Simulation summary

Compound; System; Functional; Remark; Adsorption-induced change in the spin magnetic moment of the ferromagnetic slab [μB per molecule]
bare Ni(111); ordered monolayer of the phosphonic acid C10H6F17O3P (R-PO(OH)2 → RPO3H* + ½ H2, R = 1H,1H,2H,2H-perfluorodecyl), 2.4 molecules per nm², 1 per cell; optB88-vdW on rev-vdW-DF2 geometries; "not checked against measurements; uncertain by about 0.2 μB"; 0.2